First-principles data

transition-state theory with Eckart tunneling on ωB97M-V//ωB97X-D3(BJ) run on gas-phase ligand exchange Ir(acac)3 + AlH3 → IrH(acac)2 + AlH2(acac), acac: acetylacetonate (remark: not checked against measurements; in ωB97M-V at 300 °C it's limited by collisions, so only an upper bound; part of the path wasn't followed, so the barrier may be higher; a far lower saddle may exist; overstated, as the saddle lies below the reactants) finished: log₁₀ of the rate coefficient in cm³ molecule⁻¹ s⁻¹ at 100 °C in the high-pressure limit = -9.4, log₁₀ of the rate coefficient in cm³ molecule⁻¹ s⁻¹ at 200 °C in the high-pressure limit = -9.3, log₁₀ of the rate coefficient in cm³ molecule⁻¹ s⁻¹ at 300 °C in the high-pressure limit = -9.4, log₁₀ of the rate coefficient in cm³ molecule⁻¹ s⁻¹ at 400 °C in the high-pressure limit = -9.6